crystal & functional & remark & log10(k∞,max/s⁻¹) at 200 °C & log10(k∞,max/s⁻¹) at 300 °C & log10(k∞,max/s⁻¹) at 400 °C \\
\hline
gas-phase reaction AlH3(SMe2) → AlH3 + Me2S & a collision-limit estimate on r²SCAN-D4//PBE0-D3(BJ) & not checked against measurements & 6.1 & 7.9 & 9.2 \\